With r2SCAN, we obtain for the Ir interstitial in monoclinic HfO$_2$ (space group P2$_1$/c, monoclinic) (net charge -1 e) (remark: such values missed their lab check, which had only other elements; the frozen core may make Hf's shifts 10 to 20% too large) an initial-state ΔBE(Hf 4f) vs. defect-free crystal (single atom at r = 4.6 Å from defect center) of -0.35 eV and an initial-state ΔBE(Hf 4f) vs. defect-free crystal (single atom at r = 4.8 Å from defect center) of -0.39 eV.
With r2SCAN, we obtain for the H–H complex ($\mathrm{H_{i}}$–$\mathrm{H_{i}}$) in ordered Hf$_{0.5}$Zr$_{0.5}$O$_2$ (space group Pc, monoclinic) (polar orthorhombic phase, alternating Hf/Zr (001) layers, charge state 0) (remark: such values missed their lab check, which had only other elements; the frozen core may make Hf's shifts 10 to 20% too large) a Hf 4f binding energy shift from the defect-free crystal in the initial-state approximation, for one atom 2.6 Å from the defect centre (lower value of 2 site types at this distance) of 0.08 eV, a Hf 4f BE shift vs. defect-free bulk in the initial-state approximation (single atom 2.6 Å from the defect centre, higher-valued of 2 environments at this distance) of 0.17 eV, an initial-state ΔBE(Hf 4f) vs. defect-free crystal (single atom at r = 2.7 Å from defect center) of 0.15 eV and an initial-state ΔBE(Hf 4f) vs. defect-free crystal (single atom at r = 2.8 Å from defect center) of 0.06 eV.